{"compound": "TaNiP2", "space_group": "Pnma, #62", "system": "r²SCAN geometry, b < a < c setting", "method": "DFT (PBEsol)", "G/A (ballistic) across (111) [×10¹⁵ S/m²]": 0.315}
{"compound": "SrAuCd", "space_group": "Pnma, #62", "system": "r²SCAN geometry, b < a < c setting", "method": "r²SCAN + spin-orbit coupling", "G/A (ballistic) across (001) [×10¹⁵ S/m²]": 0.309, "G/A (ballistic) across (100) [×10¹⁵ S/m²]": 0.316, "G/A (ballistic) across (010) [×10¹⁵ S/m²]": 0.415, "G/A (ballistic) across (110) [×10¹⁵ S/m²]": 0.422, "G/A (ballistic) across (101) [×10¹⁵ S/m²]": 0.322, "G/A (ballistic) across (011) [×10¹⁵ S/m²]": 0.408}
{"compound": "B19 MoRh", "space_group": "Pmma", "method": "RPBE", "remark": "not checked against measurements; the lattice has imaginary phonons at 295 K in one or more functionals", "G/A (ballistic) across (111) [×10¹⁵ S/m²]": 1.22, "orientation-averaged ballistic conductance per unit area [×10¹⁵ S/m²]": 1.15}
{"compound": "Ba2Cu3P4", "space_group": "Ibam, #72", "system": "r2SCAN-relaxed structure, c < a < b", "method": "r²SCAN + spin-orbit coupling", "G/A (ballistic) across (111) [×10¹⁵ S/m²]": 0.266}